Computed values

## Sb2Te3, recoiling Te atom, tetradymite structure, bonded to 6 Sb, 140-atom cell at 0 K, at r2SCAN+rVV10's lattice, kicked about 3° off [11-20], 45° from pointing at a bonded neighbour, on a line that passes 0.2 Å from the Te atom 4.3 Å ahead, one trajectory after a recoil of 22.6 eV
r2SCAN molecular dynamics results
time of maximum potential energy: 252.1 fs
PKA displacement at the potential energy maximum: 3.08 Å
d_min(Sb–Sb) reached in the cell: 2.91 Å
d_min(Sb–Te) reached in the cell: 2.36 Å
d_min(Te–Te) reached in the cell: 2.04 Å

## GaP (space group F-43m), recoiling Ga atom, bonded to 4 P, 144-atom cell at 0 K, kicked along [0.34 0.92 -1], 49° from pointing at a bonded neighbour, on a line that passes 1.0 Å from the Ga atom 3.7 Å ahead, one trajectory after a recoil of 11.9 eV
r2SCAN molecular dynamics results
time of maximum potential energy: 193.7 fs
PKA displacement at the potential energy maximum: 3.77 Å
d_min(Ga–Ga) reached in the cell: 2.18 Å
d_min(Ga–P) reached in the cell: 2.01 Å
d_min(P–P) reached in the cell: 3.20 Å

## AlN (space group P63mc), recoiling Al atom, wurtzite structure, bonded to 4 N, 192-atom cell at 0 K, kicked about 3° off [000-1], 69° from pointing at a bonded neighbour, on a line that passes 0.2 Å from the N atom 3.1 Å ahead, one trajectory after a recoil of 106 eV
r2SCAN molecular dynamics results
time of maximum potential energy: 66.4 fs
PKA displacement at the potential energy maximum: 4.62 Å
d_min(Al–Al) reached in the cell: 1.77 Å
d_min(Al–N) reached in the cell: 0.95 Å
d_min(N–N) reached in the cell: 1.34 Å

## IGZO, recoiling O atom, layered, Ga/Zn ordered, cell edges b < a < c, bound to 1 Ga and 3 In, 182 atoms in the cell, 0 K, PKA direction some 3° off [001] (56° from the nearest bond direction), aimed 1.7 Å wide of the O atom 4.5 Å ahead, one 15.7 eV recoil trajectory
r2SCAN molecular dynamics results
remark: may be off, as a trajectory didn't conserve energy well
time of maximum potential energy: 36.3 fs
PKA displacement at the potential energy maximum: 3.09 Å
d_min(Ga–Ga) reached in the cell: 2.90 Å
d_min(Ga–In) reached in the cell: 3.06 Å
d_min(Ga–O) reached in the cell: 1.70 Å
d_min(Ga–Zn) reached in the cell: 2.82 Å

## disilicon dinitride oxide, recoiling Si atom, sinoite structure (c < b < a), 3 N and 1 O neighbours, 200-atom cell, 0 K, knock-on about 3° from [001], 12° from a bonded-neighbour direction, line of flight 0.2 Å from the Si atom 4.8 Å ahead, one 22.6 eV recoil event
r2SCAN molecular dynamics results
time of maximum potential energy: 46.7 fs
PKA displacement at the potential energy maximum: 0.76 Å
d_min(N–N) reached in the cell: 1.47 Å
d_min(N–O) reached in the cell: 2.44 Å
d_min(N–Si) reached in the cell: 1.25 Å
d_min(O–O) reached in the cell: 2.84 Å